Calculated properties

When Pt at an interstitial site in α-quartz SiO2 (#154) (lowest-energy configuration for each charge state) is calculated with DD-r2SCAN (remark: not checked against measurements), the relaxation volume for q = +1, E_F at the VBM is 18.2 Å3 and the charge-state +1 relaxation volume, Fermi level pinned to the conduction band edge is 38.9 Å3.

When Ni at an interstitial site next to Al on a lattice site in Si (lowest-energy configuration for each charge state) is calculated with DD-r2SCAN, the relaxation volume of the defect with charge 0 is 11.0 Å3, the lower bound over defect orientations of the formation energy change per unit tensile biaxial strain in the (001) plane, defect charge 0 is -102 meV/%, the largest (most positive or least negative) strain derivative of the formation energy among defect orientations, (001) biaxial tension, q = 0 is -54 meV/%, the strain sensitivity of the defect formation energy under [110] uniaxial tensile stress, signed minimum over orientations (q = 0) is -60 meV/% and the dE_f/dε for uniaxial stress ∥ [110] (ε > 0 in tension, q = 0, max. over orientations) is 12 meV/%.

When a Hf vacancy defect in HfAl (#63) is calculated with r2SCAN meta-GGA, the point-defect relaxation volume from a 192-site supercell calculation is -3.9 Å3 and the shortest vacancy–Al distance is 2.71 Å.

When an O vacancy defect next to substitutional N on the O site in InGaZnO4 (#10) (cation-ordered structure, lowest-energy configuration for each charge state) is calculated with HSE06 hybrid DFT (remark: not checked against measurements), the relaxation volume for q = -1, E_F at the VBM is -3.6 Å3, the charge-state -1 relaxation volume, Fermi level pinned to the conduction band edge is -7.3 Å3, the dΔE_f/dε for (001) in-plane biaxial strain (positive in tension), q = -1, ε_F = 0 at the VBM is 37 meV/% and the first derivative of the defect formation energy with respect to tensile strain, [100] uniaxial stress, q = -1, Fermi level pinned at the top of the valence band is 25 meV/%.

When In on a lattice site in Ru (#194) is calculated with r2SCAN meta-GGA, the point-defect relaxation volume from a 216-site supercell calculation is 6.1 Å3, the distance from the point-defect atom to the closest ruthenium atom is 2.72 Å and the Q_Bader(In), defect atom is 0.58 e.

When H hopping between interstitial positions in VSi2 (#180) (at the highest-energy transition state for diffusion along [001], H coordinated by 1 V and 3 Si) is calculated with r2SCAN meta-GGA (remark: rough, from a coarse k-mesh), the trace of the relaxation volume tensor is 2.8 Å3.

When Co on a lattice site in cubic diamond (C) (lowest-energy configuration for each charge state) is calculated with HSE06 hybrid DFT, the relaxation volume of the defect with charge 0 is 7.7 Å3, the lower bound over defect orientations of the formation energy change per unit tensile biaxial strain in the (001) plane, defect charge 0 is -462 meV/%, the largest (most positive or least negative) strain derivative of the formation energy among defect orientations, (001) biaxial tension, q = 0 is -366 meV/%, the strain sensitivity of the defect formation energy under [110] uniaxial tensile stress, signed minimum over orientations (q = 0) is -306 meV/% and the dE_f/dε for uniaxial stress ∥ [110] (ε > 0 in tension, q = 0, max. over orientations) is -152 meV/%.

When Si on Al's site next to a vacancy of O in theta-Al2O3 (C2/m) (in its lowest form at each charge) is calculated with r2SCAN meta-GGA (remark: not checked against measurements), the relaxation volume for q = +1, E_F at the VBM is -3.3 Å3, the charge-state +1 relaxation volume, Fermi level pinned to the conduction band edge is 3.9 Å3, the dΔE_f/dε for (001) in-plane biaxial strain (positive in tension), q = +1, ε_F = 0 at the VBM is 71 meV/% and the first derivative of the defect formation energy with respect to tensile strain, [100] uniaxial stress, q = +1, Fermi level pinned at the top of the valence band is -51 meV/%.

When O at an interstitial site next to a Si vacancy defect in beta-Si3N4 (lowest-energy configuration for each charge state) is calculated with HSE06 hybrid DFT (remark: not checked against measurements), the relaxation volume for q = -3, E_F at the VBM is 8.2 Å3 and the charge-state -3 relaxation volume, Fermi level pinned to the conduction band edge is 1.5 Å3.

When a Co vacancy defect next to substitutional Ru on the Co site in fluorite-type CoSi2 (#225) (lowest-energy state along the hop path) is calculated with GGA-PBEsol (remark: a rival form or path lies close; not checked against measurements), the trace of the relaxation volume tensor is 1.0 Å3.

We ran r2SCAN meta-GGA on H at an interstitial site next to a Sn vacancy defect in cassiterite (SnO2) (lowest-energy configuration for each charge state) (remark: not checked against measurements) and found that its relaxation volume for q = -2, E_F at the VBM is 6.2 Å3 and its charge-state -2 relaxation volume, Fermi level pinned to the conduction band edge is -11.0 Å3.

When O migration by the interstitial mechanism in Ni3Si (Pm-3m) (at the highest saddle for diffusion in three dimensions, O next to 4 Ni and 2 Si) is calculated with r2SCAN meta-GGA (remark: rough, from a coarse k-mesh), the trace of the relaxation volume tensor is 10.5 Å3.

When substitutional O on the N site next to substitutional Mg on the Al site in AlN (lowest-energy configuration for each charge state) is calculated with HSEsol (remark: not checked against measurements), the relaxation volume for q = +1, E_F at the VBM is 3.6 Å3, the charge-state +1 relaxation volume, Fermi level pinned to the conduction band edge is 10.5 Å3, the dΔE_f/dε for (001) in-plane biaxial strain (positive in tension), q = +1, ε_F = 0 at the VBM is -44 meV/%, the rate of change of the formation energy with uniaxial-stress tensile strain along [100], q = +1, Fermi energy at the valence band edge, lowest value over orientations is -17 meV/% and the upper limit over orientations of the formation energy vs. tensile strain slope, uniaxial stress along [100], charge +1, Fermi energy at the valence band edge is -12 meV/%.

When C on B's site next to a vacancy of B in BN (F-43m) (in its lowest form at each charge) is calculated with r2SCAN meta-GGA (remark: not checked against measurements), the relaxation volume of the defect with charge 0 is -0.2 Å3, the lower bound over defect orientations of the formation energy change per unit tensile biaxial strain in the (001) plane, defect charge 0 is -25 meV/%, the largest (most positive or least negative) strain derivative of the formation energy among defect orientations, (001) biaxial tension, q = 0 is 21 meV/%, the strain sensitivity of the defect formation energy under [110] uniaxial tensile stress, signed minimum over orientations (q = 0) is -52 meV/% and the dE_f/dε for uniaxial stress ∥ [110] (ε > 0 in tension, q = 0, max. over orientations) is 37 meV/%.

We ran RPBE on Nb on Ti's site in C54 TiSi2 (Fddd) (remark: not checked against measurements) and found that its trace of the relaxation volume tensor is 1.4 Å3, its dE_f/dε for biaxial strain in the (001) plane, tension positive is -23 meV/% and its strain derivative of the defect formation energy under uniaxial tension along [100] is -13 meV/%.

When a native Li interstitial in Al3Li (#221) (lithium split-interstitial pair centered on an lithium lattice site, approx. ⟨001⟩-oriented) is calculated with r2SCAN meta-GGA, the point-defect relaxation volume from a 108-site supercell calculation is 16.3 Å3 and the net atomic charge of interstitial Li from Bader analysis is 0.80 e.

When substitutional As on the Si site in fluorite-type NiSi2 is calculated with RPBE (remark: not checked against measurements), the trace of the relaxation volume tensor is 5.9 Å3, the dE_f/dε for biaxial strain in the (001) plane, tension positive is -29 meV/% and the strain derivative of the defect formation energy under uniaxial tension along [100] is -9 meV/%.

When substitutional Ti on the Si site in CoSi (#198) is calculated with r2SCAN meta-GGA, the point-defect relaxation volume from a 216-site supercell calculation is 5.1 Å3, the distance from the point-defect atom to the closest cobalt atom is 2.39 Å and the Q_Bader(Ti), defect atom is 1.41 e.

We ran r2SCAN meta-GGA on a vacancy of Sc next to interstitial H in cubic Sc2O3 (Ia-3) (in its lowest form at each charge) (remark: the pair may not be bound; not checked against measurements) and found that its relaxation volume for q = -4, E_F at the VBM is 15.6 Å3, its charge-state -4 relaxation volume, Fermi level pinned to the conduction band edge is 10.3 Å3, its dΔE_f/dε for (001) in-plane biaxial strain (positive in tension), q = -4, ε_F = 0 at the VBM is -196 meV/%, its rate of change of the formation energy with uniaxial-stress tensile strain along [110], q = -4, Fermi energy at the valence band edge, lowest value over orientations is -101 meV/% and its upper limit over orientations of the formation energy vs. tensile strain slope, uniaxial stress along [110], charge -4, Fermi energy at the valence band edge is -48 meV/%.

When substitutional B on the C site in 3C-SiC (#216) (lowest-energy configuration for each charge state) is calculated with HSE06 hybrid DFT (remark: not checked against measurements), the relaxation volume of the defect with charge 0 is 4.8 Å3, the strain derivative of the formation energy in charge state 0 under tensile biaxial strain in the (001) plane is -93 meV/%, the strain sensitivity of the defect formation energy under [110] uniaxial tensile stress, signed minimum over orientations (q = 0) is -74 meV/% and the dE_f/dε for uniaxial stress ∥ [110] (ε > 0 in tension, q = 0, max. over orientations) is -25 meV/%.

We ran HSE06 hybrid DFT on a native O interstitial next to substitutional Ge on the Zr site in monoclinic ZrO2 (#14) (lowest-energy configuration for each charge state) (remark: not checked against measurements) and found that its relaxation volume of the defect with charge 0 is 7.4 Å3, its strain derivative of the formation energy in charge state 0 under tensile biaxial strain in the (001) plane is -9 meV/% and its dE_f/dε (uniaxial stress ∥ [100], tensile ε > 0, q = 0) is 25 meV/%.

We ran r2SCAN meta-GGA on substitutional N on the O site in bixbyite Y2O3 (lowest-energy configuration for each charge state) (remark: not checked against measurements) and found that its relaxation volume for q = +2, E_F at the VBM is 5.3 Å3 and its charge-state +2 relaxation volume, Fermi level pinned to the conduction band edge is 14.0 Å3.

We ran r2SCAN meta-GGA on substitutional As on the N site next to substitutional As on the N site in GaN (lowest-energy configuration for each charge state) (remark: not checked against measurements) and found that its relaxation volume for q = +1, E_F at the VBM is 33.6 Å3, its charge-state +1 relaxation volume, Fermi level pinned to the conduction band edge is 39.4 Å3, its dΔE_f/dε for (001) in-plane biaxial strain (positive in tension), q = +1, ε_F = 0 at the VBM is -572 meV/%, its rate of change of the formation energy with uniaxial-stress tensile strain along [100], q = +1, Fermi energy at the valence band edge, lowest value over orientations is -234 meV/% and its upper limit over orientations of the formation energy vs. tensile strain slope, uniaxial stress along [100], charge +1, Fermi energy at the valence band edge is -111 meV/%.

We ran r2SCAN meta-GGA on interstitial P in Ir (Fm-3m) (most stable site, P next to 6 Ir) (remark: rough, from a coarse k-mesh) and found that its trace of the relaxation volume tensor is 19.3 Å3.